First-principles data

Formula & Case & Functional & Remark & Result \\
\hline
gas-phase reaction AsH2(OEt) → AsH3 + MeCHO & - & ωB97M-V//PBE0-D3(BJ) & not checked against measurements & activation enthalpy at 298 K (one step) 283.0 kJ/mol; Gibbs energy of activation at 298 K and 1 bar (one step) 282 kJ/mol; Gibbs energy of activation at 500 K and 1 bar (one step) 281 kJ/mol; Gibbs energy of activation at 700 K and 1 bar (one step) 281 kJ/mol \\
Cu_i in a-SiCN:H ([H] = 39 at.%) & charge state +2, E$_{F}$ at midgap, averaged over the lowest-energy site of each cell & r2SCAN+rVV10 on r2SCAN geometries & not checked against measurements; the glass is a bond-switching model; an electronic state is unsure; the glass settled further in some cells & solution energy (against bulk Cu) 4.50 eV; solution energy (against a free Cu atom) 0.37 eV \\
m-ZrO$_{2}$ & S on the O site, 3-fold Zr-coordinated O site, mean distance 2.09 Å, total magnetic moment 0 μB for q = +4 and 1 μB for q = +3 & r2SCAN meta-GGA & it has rearranged away from the named sites; one charge is never the lowest (negative U); such energies were too low in their lab check & vertical emission energy if radiative (electron capture at charge +4) 1.08 eV \\
monoclinic Ga$_{2}$O$_{3}$ & Zn on the Ga site, charge +1, spin 1, on the Ga site with 4 O at a mean 1.84 Å, about Cs symmetry, nucleus: Ga with 6 O at 1.92 to 2.06 Å, 2.04 Å from the atom with the most spin, mean of 2 alike & r2SCAN on HSE06 geometries & the isotropic part lacks core polarization; in a test radical the isotropic part was over 25% off the all-electron value & isotropic ⁶⁹Ga hyperfine coupling a -24.6 MHz; axial ⁶⁹Ga hyperfine coupling b (A∥ = a + 2b) 0.18 MHz \\
ZnF$_{2}$(110) with a single ZnF$_{2}$ unit added & reaction Zn* + F* + Hacac(g) → Zn(acac)* + HF(g) at the added Zn atom (originally bonded to 5 F), surface area of 1.65 nm² per cell & HSE06-D3(BJ)//r2SCAN+rVV10 & not checked against measurements & reaction energy of the ligand's uptake -0.96 eV \\
R3m InGaZnO$_{4}$ with 11.1% of the Zn atoms replaced by Ca (1.4×10²¹ cm⁻³) & gallium and zinc occupying different crystal layers, neutral dopant superlattice, r2SCAN cell parameters of the undoped host, SOC excluded & LAK on r2SCAN geometries & not checked against measurements & calculated band gap of the undoped host 1.981 eV; calculated gap between the doped cell's filled and empty bands (at the sampled k-points) 2.133 eV \\
beta-Si$_{3}$N$_{4}$ & S on the N site, ground-state structure at each charge state q & HSE06 hybrid DFT & not checked against measurements & change in formation energy at a hydrostatic volume change of -1.5% (charge +1, Fermi level at the valence band top) 281 meV; change in formation energy at a hydrostatic volume change of +1.5% (charge +1, Fermi level at the valence band top) -276 meV; change in formation energy at -2% biaxial strain in the (001) plane (charge +1, Fermi level at the valence band top) 812 meV; change in formation energy at +2% biaxial strain in the (001) plane (charge +1, Fermi level at the valence band top) -814 meV; change in formation energy at -1% strain under uniaxial stress along [100] in the most favourable orientation (charge +1, Fermi level at the valence band top) 118 meV; change in formation energy at +1% strain under uniaxial stress along [100] in the most favourable orientation (charge +1, Fermi level at the valence band top) -118 meV \\
diffusion of the pair of substitutional S and a vacancy on Al sites along the Σ5 (210)[001] symmetric tilt grain boundary in L12 Al3Sc & - & DFT (PBEsol) & not checked against measurements & segregation energy from the same defect in bulk Al3Sc (negative if bound) -2.21 eV \\
CaTiO$_{3}$ (perovskite) & (111) film clamped to the lattice of SrRuO3, space group Pc, pseudocubic axes a ≤ b ≤ c, single domain at 0 K and fixed strain & DFT (PBEsol) & the same calculation in r2SCAN+rVV10 missed its lab check; the field probably drives it into or near another form; the cell is polar, so this may be a frozen ferroelectric's response; r2SCAN+rVV10 overestimates undoped CaTiO3's permittivity & permittivity between fields of ±1 MV/cm (normal to the film) 223; polarization induced by 1 MV/cm (normal to the film, in the stiffer sense) 11.08 μC/cm²; energy density stored at 1 MV/cm (normal to the film, in the stiffer sense) 5.20 J/cm³ \\
D024 Pd$_{3}$Ti & cell and coordinates from the r²SCAN meta-GGA & r2SCAN meta-GGA & - & ballistic conductance per area (across the (0001) plane) 0.251 ×10¹⁵ S/m²; ballistic conductance per area (across the (10-10) plane) 0.177 ×10¹⁵ S/m²; ballistic conductance per area (across the (11-20) plane) 0.179 ×10¹⁵ S/m²; ballistic conductance per area (across the (10-11) plane) 0.193 ×10¹⁵ S/m² \\
Ga-Zn-O in the amorphous phase (Ga:Zn at. ratio 1:1) & O atom (bonded to 2 Ga; to 2 Ga and 1 Zn without the defect; 1.69 Å from the defect) at interstitial H (charge -1; as a hydroxyl; nearest metals Zn at 2.3 Å, Ga at 2.3 Å, Ga at 2.5 Å, Ga at 3.2 Å and Zn at 3.3 Å) & LAK on r2SCAN geometries & such values missed their lab check; a learned potential made the glass; it may ionize in a larger cell; metals trap two of the electrons, and in HSE06 such forms are almost never as stable as charge +1; includes a lasting rearrangement of the glass; the sign means little, as η is near 1 & quadrupole coupling C_Q of ¹⁷O -3.63 MHz \\
CF$_{3}$⁻ + HCHO⁺ ion-pair channel of gas-phase OCH$_{2}$CF$_{3}$ under electron impact & parent molecule: 2,2,2-trifluoroethoxyl radical & B2GP-PLYP-D3(BJ)//ωB97X-D3(BJ) & not checked against measurements & thermochemical threshold energy at 0 K 9.90 eV \\